Calculated properties

PdMn2N (R-3m); r2SCAN; resistivity times mean free path along worst axis: 35.1 ×10⁻¹⁶ Ω m²